Calculated properties

When the Ag3Pd overlayer on the Pt(111) substrate at 150 °C is calculated with our DFT code (PBE), the ε_d is -3.81 eV, the E_exch with layer 2 (minimum) is -0.01 eV, the energy of CO adsorption is -1.46 eV, the ν(M–CO) of atop CO is 445 1/cm and the fractional surface coverage (θ) of CO is 0.25 ML. We ran VASP (RPBE) on Pt/Rh/Pd(111) under −1% strain and found that its ε_d is -2.21 eV, its E_exch with layer 2 (minimum) is 0.19 eV, its OH scaling-relation residual is 0.16 eV, its η(ORR) is 0.590 V and its HER overpotential is 0.12 V. We ran RPBE on Pd3Pt/Ag/Pd(111) under −0.5% strain at 0 °C and found that its ε_d is -1.61 eV, its E_exch with layer 2 (minimum) is -0.08 eV and its energy of CO adsorption is -1.50 eV. When the Rh/Ru(0001) surface strained by −1.5% is calculated with RPBE, the ε_d is -1.93 eV, the E_exch with layer 2 (minimum) is 0.38 eV and the OH scaling-relation residual is -0.04 eV. We ran RPBE on Ir(111)-supported Rh3Ag and found that its ε_d is -1.69 eV, its E_exch with layer 2 (minimum) is 0.27 eV and its dissolution potential is 0.60 V. When the Pd3Au overlayer on Ru(0001) with an interlayer of Ir is calculated with our DFT code (PBE), the ε_d is -2.25 eV, the E_exch with layer 2 (minimum) is 1.38 eV, the OH scaling-relation residual is 0.08 eV and the η(ORR) is 0.681 V. We ran VASP (RPBE) on Rh/Ir(111) at +1% strain and found that its ε_d is -1.77 eV, its E_exch with layer 2 (minimum) is -0.01 eV, its η(ORR) is 1.27 V and its HER overpotential is 0.17 V. We ran our DFT code (PBE) on the Cu/Pd(111) surface strained by −1% and found that its ε_d is -1.75 eV, its E_exch with layer 2 (minimum) is -0.39 eV, its OH scaling-relation residual is -0.36 eV and its η(ORR) is 1.69 V. We ran RPBE on Rh(111)-supported Rh3Pt and found that its ε_d is -1.78 eV, its E_exch with layer 2 (minimum) is 0.49 eV and its OH scaling-relation residual is 0.06 eV. We ran our DFT code (PBE) on Ir3Cu/Ir(111) at +1% strain, 250 °C and found that its ε_d is -2.07 eV, its E_exch with layer 2 (minimum) is -0.31 eV, its energy of CO adsorption is -2.16 eV, its ν(M–CO) of atop CO is 517 1/cm and its C–O stretching frequency of atop CO is 2035 1/cm. When a slab of platinum on rhenium on ruthenium (0001) subjected to −1 percent strain at 170 °C is calculated with VASP (RPBE), the ε_d is -2.77 eV, the E_exch with layer 2 (minimum) is 0.99 eV, the energy of CO adsorption is -0.904 eV, the ν(M–CO) of atop CO is 448 1/cm and the C–O stretching frequency of atop CO is 2070 1/cm. We ran our DFT code (PBE) on the Au overlayer on Ag(111) and found that its ε_d is -3.49 eV, its E_exch with layer 2 (minimum) is -0.04 eV, its OH scaling-relation residual is 0.10 eV and its η(ORR) is 0.734 V. We ran our DFT code (PBE) on the +0.5% strained Pd3Zn/Ir(111) surface at 180 °C and found that its ε_d is -2.32 eV, its E_exch with layer 2 (minimum) is 0.54 eV, its C–O stretching frequency of atop CO is 2055 1/cm and its fractional surface coverage (θ) of CO is 0.50 ML. When the Pd overlayer on Ru/Ir(111) is calculated with VASP (RPBE), the ε_d is -2.13 eV, the E_exch with layer 2 (minimum) is 0.72 eV, the OH scaling-relation residual is -0.10 eV and the η(ORR) is 0.816 V. We ran RPBE on Rh(111) (T = 285 °C) and found that its ε_d is -1.80 eV, its E_exch with layer 2 (minimum) is 0.00 eV and its energy of CO adsorption is -1.60 eV. We ran our DFT code (PBE) on Au3Pd/Os/Ir(111) at +0.8% strain, 90 °C and found that its ε_d is -3.87 eV, its E_exch with layer 2 (minimum) is 0.99 eV, its ν(M–CO) of atop CO is 402 1/cm and its fractional surface coverage (θ) of CO is 0.23 ML. When a monolayer Pt skin over 1 ML of Pd on Pt(111) is calculated with VASP (RPBE), the ε_d is -1.90 eV, the E_exch with layer 2 (minimum) is 0.03 eV and the η(ORR) is 0.603 V. When the (111) surface of iridium strained by +2% and held at 150 °C is calculated with RPBE, the ε_d is -2.03 eV, the E_exch with layer 2 (minimum) is 0.00 eV and the energy of CO adsorption is -1.74 eV. When the Pd overlayer on Ir(111) is calculated with VASP (RPBE), the ε_d is -2.02 eV, the E_exch with layer 2 (minimum) is 0.57 eV, the OH scaling-relation residual is 0.05 eV, the η(ORR) is 0.709 V and the HER overpotential is 0.01 V. We ran VASP (RPBE) on Pd/Pt/Au(111), 150 °C and found that its ε_d is -1.41 eV, its E_exch with layer 2 (minimum) is -0.07 eV, its ν(M–CO) of atop CO is 467 1/cm and its C–O stretching frequency of atop CO is 2059 1/cm. When the −2% strained Rh3Ge/Rh(111) surface at 220 °C is calculated with our DFT code (PBE), the ε_d is -1.96 eV, the E_exch with layer 2 (minimum) is 0.45 eV, the energy of CO adsorption is -1.75 eV, the C–O stretching frequency of atop CO is 2033 1/cm and the fractional surface coverage (θ) of CO is 0.50 ML. When the +1.2% strained Pt3Sn/Ir(111) surface at 150 °C is calculated with VASP (RPBE), the ε_d is -2.45 eV, the E_exch with layer 2 (minimum) is 0.71 eV, the energy of CO adsorption is -0.867 eV, the ν(M–CO) of atop CO is 473 1/cm and the C–O stretching frequency of atop CO is 2071 1/cm. When the (111) surface of gold is calculated with our DFT code (PBE), the ε_d is -3.38 eV, the E_exch with layer 2 (minimum) is 0.00 eV, the OH scaling-relation residual is 0.13 eV and the η(ORR) is 0.749 V. We ran our DFT code (PBE) on Pd3Rh/Pt/Ir(111) under +1.4% strain at 50 °C and found that its ε_d is -2.05 eV, its E_exch with layer 2 (minimum) is -0.50 eV, its energy of CO adsorption is -2.10 eV, its ν(M–CO) of atop CO is 512 1/cm and its C–O stretching frequency of atop CO is 2019 1/cm.